At the HSEsol level, monoclinic Au2Al2SeS3 (C2) (remark: doubtful) shows a hole effective mass (harmonic mean over directions) of 0.809 m_0.

According to DFT-r2SCAN, trigonal CaSnTeO6 (P312) (+2% uniaxial strain along [1-100]) has a hole effective mass (harmonic mean over directions) of 3.492 m_0, an E_strain of 2.934 meV/atom and a uniaxial stress (tension positive) of 3.660 GPa.